HSE12s run on Fe2Co (I4/mmm), (110) surface, 4.0 Å film finished: computed bandgap = 0.00 eV
SCAN+rVV10 run on Bi3InS6 (No. 11) (remark: doubtful: it includes the strain energy of another functional's geometry) finished: formation enthalpy = -0.44 eV per atom
r2SCAN meta-GGA run on HfV3 (No. 225) finished: bulk modulus B_0 = 159 GPa
LAK run on CsLiTeCl6 (P312), neutral Cl interstitial, 27-atom cell, from the pure elements (remark: doubtful: it includes the strain energy of another functional's geometry) finished: energy of formation = 0.65 eV
HISS run on V3Cr4(11-20) surface (No. 160), film thickness 6.1 Å finished: work function Φ = 4.90 eV
vdW-DF-C09 run on CsMgH3 (No. 166), O_H defect (site 1 of 2), 11.1% O-doped (remark: doubtful: the run may have ended in a false, metastable or unconverged electronic or spin state) finished: total spin magnetic moment of the cell = 0.044 μB, highest spin moment of any atom = 0.155 μB
r2SCAN meta-GGA run on Sr4Cu3NiGe2Si2 (No. 42) finished: average DOS within approximately ±0.4 eV of the Fermi level = 0.546 states/eV per atom
DFT (PBEsol) run on copper(I) tetracyanoborate (No. 215), Cl_C defect, 1-in-16 replacement finished: total spin magnetic moment of the cell = 1 μB, highest spin moment of any atom = 0.495 μB
PET-OMat-S (machine-learned potential) run on LiMnIrO6 (P312) finished: bulk modulus B_0 = 57 GPa
DFT (PBEsol) run on Zn6S2TeSe3 (No. 1) finished: reciprocal of the direction-averaged inverse hole effective mass = 0.281 m₀, ΔE_mix vs. Cc Zn3SSe2 and Cc Zn3STe2 = 7.642 meV/atom
optB88-vdW run on ordered Ba0.25Ca0.75Al2 (No. 160) finished: average DOS within approximately ±0.4 eV of the Fermi level = 0.521 states/eV per atom
HSE06 hybrid DFT run on Cd2SSe (I212121), neutral Se vacancy (site 1 of 2), 32-atom cell, from the pure elements finished: energy of formation = 3.02 eV